First-principles data

r²SCAN+rVV10 predicts that CrN2Sc [Fd-3m, No. 227] has a density of 5.23 g/cm³ and a cohesive energy of 6.00 eV/atom. r²SCAN+rVV10 gives Br6Cs2KY [C2/c, No. 15] a density of 3.62 g/cm³, an energy above competing phases of 32 meV/atom and a cohesive energy of 3.68 eV/atom. DFT-r2SCAN predicts that SrPbF6 [P42/mcm] has a density of 5.47 g/cm³, an energy above competing phases of 7 meV/atom and a cohesive energy of 4.17 eV/atom. r²SCAN+U predicts that Li7Mn2O14Sn4 [C2, No. 5] has a density of 5.07 g/cm³ and an energy above competing phases of 55 meV/atom. r²SCAN+rVV10 predicts that N4Nb3O2Rb [Cmcm, No. 63] has a density of 4.87 g/cm³, an energy above competing phases of 32 meV/atom and a cohesive energy of 6.24 eV/atom. r²SCAN+rVV10 gives B2Be11C4Si [P3m1, No. 156] a density of 2.47 g/cm³, an energy above competing phases of 49 meV/atom and a cohesive energy of 5.23 eV/atom. r²SCAN+U gives MgMnO6Pr2 [R-3, No. 148] a density of 6.60 g/cm³ and an energy above competing phases of -95 meV/atom. DFT-r2SCAN gives Al2Ir [I4/mmm, No. 139] a density of 9.63 g/cm³, an energy above competing phases of 120 meV/atom, a cohesive energy of 5.53 eV/atom and a states at Fermi level of 0.29 per eV per atom.